At the DFT (PBE) level, CdSbAlS4 (space group I-4) shows a me* of 0.48 m0. At the DFT (PBE) level, Pb2ZrTiO6 (space group Amm2) (remark: without LO-TO splitting) shows a highest optical phonon frequency at Γ of 779 cm-1. According to DFT (PBE), Sn3GeSi2N8 (space group Pm) (+2% uniaxial strain along [001], other dimensions held) has a me* of 0.22 m0. At the DFT (PBE) level, LaNbO4 (space group I41/a) (at a pressure of 3 GPa) shows an a-axis length of 5.395 angstrom, a c-axis lattice parameter of 11.59 angstrom, a density of 5.824 g/cm³, an average nearest-neighbour interatomic distance of 1.976 angstrom, a min. La–1NN distance of 2.496 angstrom and a longest center-to-vertex distance in the La coordination polyhedron of 2.504 angstrom. In experiments on LaNbO4 (monoclinic, C2/c) at ambient pressure, the density is 5.906 g/cm³ (powder, X-ray density, XRD unit cell). According to PBE+D3(BJ), HgInAlTe4 (space group I-4) has a me* of 0.10 m0. According to DFT-LDA, gamma-TiAl has an average volume per atom of 15.2 Å³/atom. At the MS2 level, a freestanding sheet of Fe2STe (uniaxial strain εyy = +2.4%, y in-plane and ⊥ shortest lattice vector) (remark: doubtful) shows a vacuum work function of 4.42 eV. According to DFT-LDA, Na4Mn4PAs3 (space group Pmm2) (AFM stacking of FM (100) layers) has a calculated band gap of 0.23 eV.